Simulation summary

Compound & Case & Theory & Result \\
\hline
gaseous Hf(NMe2) & - & PBE0-D3(BJ) & μ 1.43 D; orbital energy of the HOMO -4.12 eV; calculated HOMO–LUMO gap 2.83 eV; E_ZPE 212.2 kJ mol⁻¹; S°_298 334 J/(mol K); calculated harmonic wavenumber of the strongest IR absorption band 2991 cm-1 \\
gaseous Mo(OSi(OH)(OSiH3)2)(OH)Cl4 & - & ωB97X-D3(BJ) & μ 2.40 D \\
pair of neutral As and Zr atoms in vacuum & lowest electronic state found, positive when Zr carries the partial positive charge & scalar-relativistic r²SCAN & net electric dipole at a pair distance of 0.3 Å -2.10 D; net electric dipole at a pair distance of 0.35 Å -3.75 D; net electric dipole at a pair distance of 0.4 Å 1.68 D; net electric dipole at a pair distance of 0.45 Å 1.28 D; net electric dipole at a pair distance of 0.5 Å 1.40 D; net electric dipole at a pair distance of 0.6 Å 3.15 D \\
gaseous As(OH)3 & - & PBE0-D3(BJ) & μ 1.86 D; orbital energy of the HOMO -8.21 eV; calculated HOMO–LUMO gap 7.66 eV; E_ZPE 108.0 kJ mol⁻¹; S°_298 331 J/(mol K); calculated harmonic wavenumber of the strongest IR absorption band 679 cm-1 \\
gaseous Al(NHMe)3 & - & PBE0-D3(BJ) & μ 0.16 D; orbital energy of the HOMO -6.18 eV; calculated HOMO–LUMO gap 5.83 eV; E_ZPE 427.6 kJ mol⁻¹; S°_298 433 J/(mol K); calculated harmonic wavenumber of the strongest IR absorption band 1160 cm-1 \\
gaseous CH8BN (SMILES [BH3-][NH2+]C) & from the crystal with space group Pnma, 4 formula units per primitive cell & rev-vdW-DF2 & μ 5.29 D; lowest harmonic frequency 177 cm-1; d_avg(B–N) 1.634 Å \\
gaseous Mn(iPr-amd)2 & iPr-amd: N,N'-diisopropylacetamidinato & PBE0-D3(BJ) & μ 0.08 D; orbital energy of the HOMO -5.29 eV; calculated HOMO–LUMO gap 4.93 eV; E_ZPE 1278.8 kJ mol⁻¹; S°_298 781 J/(mol K); calculated harmonic wavenumber of the strongest IR absorption band 1568 cm-1 \\
gaseous GeMe2(tBu) & name: (tert-butyl)dimethylgermanium & ωB97M-V without VV10//ωB97X-D3(BJ) & dipole moment μ 0.50 D \\
pair of neutral Nb and W atoms in vacuum & lowest electronic state found, positive when W carries the partial positive charge & scalar-relativistic r²SCAN & net electric dipole at a pair distance of 1.4 Å -2.62 D; net electric dipole at a pair distance of 1.5 Å -2.68 D; net electric dipole at a pair distance of 1.6 Å -2.66 D; net electric dipole at a pair distance of 1.8 Å -2.48 D; net electric dipole at a pair distance of 2 Å -2.01 D \\
pair of neutral Cr and Zr atoms in vacuum & lowest electronic state found, positive when Zr carries the partial positive charge & scalar-relativistic r²SCAN & net electric dipole at a pair distance of 2 Å 0.55 D \\
gaseous InCl2(NEt2) & name: dichloro(diethylamido)indium & ωB97M-V without VV10//ωB97X-D3(BJ) & dipole moment μ 3.61 D \\
gaseous ScCl2 & - & ωB97X-D3(BJ) & μ 0.02 D \\
gaseous Nb(NH2) & name: amidoniobium & ωB97M-V without VV10//ωB97X-D3(BJ) & dipole moment μ 0.52 D \\
gaseous C2H10BN (SMILES [BH3-][NH+](C)C) & from the crystal with space group P21/c, 4 formula units per primitive cell & rev-vdW-DF2 & μ 5.14 D; lowest harmonic frequency 181 cm-1; d_avg(B–N) 1.632 Å \\
gaseous TiCp(OH)2 & name: (cyclopentadienyl)dihydroxotitanium & ωB97M-V without VV10//ωB97X-D3(BJ) & dipole moment μ 1.96 D \\
pair of neutral Ge and Pt atoms in vacuum & lowest electronic state found, positive when Pt carries the partial positive charge & scalar-relativistic r²SCAN & net electric dipole at a pair distance of 0.8 Å -2.14 D; net electric dipole at a pair distance of 0.9 Å -1.36 D; net electric dipole at a pair distance of 1 Å -0.51 D; net electric dipole at a pair distance of 1.1 Å -1.62 D; net electric dipole at a pair distance of 1.2 Å -1.83 D; net electric dipole at a pair distance of 1.3 Å -1.27 D \\
pair of neutral W and Pb atoms in vacuum & lowest electronic state found, positive when Pb carries the partial positive charge & scalar-relativistic r²SCAN & net electric dipole at a pair distance of 0.45 Å 0.50 D; net electric dipole at a pair distance of 0.5 Å -2.61 D; net electric dipole at a pair distance of 0.6 Å -5.80 D; net electric dipole at a pair distance of 0.7 Å -5.63 D; net electric dipole at a pair distance of 0.8 Å -4.96 D; net electric dipole at a pair distance of 0.9 Å -4.96 D \\
gaseous AlF3(NH2Me) & - & PBE0-D3(BJ) & μ 6.40 D; orbital energy of the HOMO -10.31 eV; calculated HOMO–LUMO gap 9.40 eV; E_ZPE 200.2 kJ mol⁻¹; S°_298 369 J/(mol K); calculated harmonic wavenumber of the strongest IR absorption band 874 cm-1 \\
gaseous GaMe2I & name: iododimethylgallium & ωB97M-V without VV10//ωB97X-D3(BJ) & dipole moment μ 2.77 D \\
gaseous InC11H31OSi3, the monomer of In2(CH2SiMe3)4(OSiMe3)2 (CH2SiMe3 has SMILES C[Si](C)(C)[CH2-]) & from the crystal with space group P-1, 2 formula units per primitive cell & rev-vdW-DF2 & μ 2.65 D \\
gaseous RuI2(CO)4 & name: tetracarbonyldiiodoruthenium & ωB97M-V without VV10//ωB97X-D3(BJ) & dipole moment μ 4.69 D \\
gaseous Si(CH2tBu)Cl3 & - & PBE0-D3(BJ) & μ 2.41 D; orbital energy of the HOMO -8.70 eV; calculated HOMO–LUMO gap 8.30 eV; E_ZPE 409.1 kJ mol⁻¹; S°_298 459 J/(mol K); calculated harmonic wavenumber of the strongest IR absorption band 587 cm-1 \\
pair of neutral Ga and Re atoms in vacuum & lowest electronic state found, positive when Re carries the partial positive charge & scalar-relativistic r²SCAN & net electric dipole at a pair distance of 0.35 Å -1.43 D; net electric dipole at a pair distance of 0.4 Å -0.14 D; net electric dipole at a pair distance of 0.45 Å 1.04 D; net electric dipole at a pair distance of 0.5 Å 2.78 D; net electric dipole at a pair distance of 0.6 Å 5.40 D; net electric dipole at a pair distance of 0.7 Å 4.73 D \\
pair of neutral S and Ag atoms in vacuum & lowest electronic state found, positive when Ag carries the partial positive charge & scalar-relativistic r²SCAN & net electric dipole at a pair distance of 1.2 Å 1.23 D; net electric dipole at a pair distance of 1.3 Å 1.64 D; net electric dipole at a pair distance of 1.4 Å 2.03 D; net electric dipole at a pair distance of 1.5 Å 2.39 D; net electric dipole at a pair distance of 1.6 Å 2.73 D; net electric dipole at a pair distance of 1.8 Å 3.33 D \\
pair of neutral Li and Be atoms in vacuum & lowest electronic state found, positive when Be carries the partial positive charge & scalar-relativistic r²SCAN & net electric dipole at a pair distance of 2 Å -3.20 D; net electric dipole at a pair distance of 2.2 Å -3.23 D \\
gaseous AlBr2I & name: dibromoiodoaluminium & ωB97M-V without VV10//ωB97X-D3(BJ) & dipole moment μ 0.37 D \\
gaseous Ti(C5H4SiMe3)(C7H7) (C5H4SiMe3 has SMILES C[Si](C)(C)c1cc[cH-]c1, C7H7 has SMILES C1=CC=C[CH-]C=C1) & from the crystal with space group P21/c, 4 formula units per primitive cell, hypothetical packing copied from the Zr analogue & rev-vdW-DF2 & μ 1.61 D; lowest harmonic frequency 22 cm-1; d_avg(Ti–C) 2.260 Å \\
gaseous Al((CH3)3CNH)(CH3)2 & - & ωB97X-D3(BJ) & μ 0.59 D \\
gaseous RuBr4 & - & PBE0-D3(BJ) & μ 0.00 D; orbital energy of the HOMO -7.44 eV; calculated HOMO–LUMO gap 3.12 eV; E_ZPE 9.1 kJ mol⁻¹; S°_298 396 J/(mol K); calculated harmonic wavenumber of the strongest IR absorption band 323 cm-1 \\
gaseous NHtBu & name: tert-butylaminyl radical & ωB97M-V without VV10//ωB97X-D3(BJ) & dipole moment μ 1.94 D \\
pair of neutral H and Bi atoms in vacuum & lowest electronic state found, positive when Bi carries the partial positive charge & scalar-relativistic r²SCAN & net electric dipole at a pair distance of 0.7 Å -0.89 D; net electric dipole at a pair distance of 0.8 Å -1.13 D; net electric dipole at a pair distance of 0.9 Å -1.21 D; net electric dipole at a pair distance of 1 Å -1.15 D; net electric dipole at a pair distance of 1.1 Å -1.00 D; net electric dipole at a pair distance of 1.2 Å -0.79 D \\
pair of neutral Ge and Sn atoms in vacuum & lowest electronic state found, positive when Sn carries the partial positive charge & scalar-relativistic r²SCAN & net electric dipole at a pair distance of 0.7 Å 0.51 D; net electric dipole at a pair distance of 0.8 Å -1.06 D; net electric dipole at a pair distance of 0.9 Å -0.52 D; net electric dipole at a pair distance of 1 Å -0.08 D; net electric dipole at a pair distance of 1.1 Å 0.13 D; net electric dipole at a pair distance of 1.2 Å 0.26 D \\